Compound  Space group  Case  Theory  Result
Sc2AsSe  R-3m  (11-20) surface, 9.5 Å film  DFT (LDA)  density of states within about 0.2 eV of the Fermi level 0.519 states/eV per atom
Ni$_3$Ta  Pm$\bar{3}$n  Cu$_\text{Ni}$, substitution level 1/24  hybrid DFT (HSE06)  substitution energy 0.09 eV